Computed values

crystal & case & theory & remark & BE(Zr 3d5/2) relative to E$_{vac}$ of the surface prior to adsorption (single-line experimental calibration) [eV] \\
\hline
pristine monoclinic ZrO$_{2}$($\bar{1}$11) & surface Zr atom (bonded to 6 O, and to Cl of the adsorbate; 1.1 Å below the adsorbate-free surface's top heavy atom; one of 2 alike) beside intact adsorbed AlCl3, adsorbed at a surface density of 0.75 × 10¹⁴ per cm² & HSE06 ΔSCF on r2SCAN+rVV10 geometries & its lab check passed, but had no case like this; its calibration, in a metal, may not carry over; at best metastable, as a reacted form is lower; less sure for a transition metal in a compound & 186.92 \\